Simulation summary

## rhombohedral MgSn₃Br₈ [No. 166]
r2SCAN+rVV10 results
D_calc: 4.45 g/cm^3
E_hull (compound itself excluded from the hull): 65 meV per atom
atomization energy per atom: 2.99 eV atom⁻¹